Calculated properties

Compound, Space group, Case, Functional, Remark, E_vac − EF [eV], lab value
Ni₂Si, "Pnma, orthorhombic", "(100) slab, outer planes as cut: Ni/Si/Si/Ni at depths of 0.0/0.2/0.6/0.8 Å, axes: 5.0 × 3.7 × 7.0 Å", rev-vdW-DF2, not checked against measurements, 4.82, Ni2Si (Pnma): work function 4.9 eV